Calculated properties

cesium lanthanum copper selenide CsLa₂CuSe₄ (space group Cmcm) | hybrid DFT (HSE06) | computed bandgap: 1.80 eV
lutetium gallium oxide LuGaO₃ (space group P6₃cm) | hybrid DFT (HSE06) | computed bandgap: 4.58 eV
calcium tin oxide CaSnO₃ (space group C2/m) | DFT (r2SCAN) | net magnetic moment μ: 0.00 μB per atom
nickel gallium sulfide Ni₂GaS₃ (space group Pnma), (100)-oriented surface | DFT (r2SCAN) | surface energy per unit area: 0.52 J m⁻²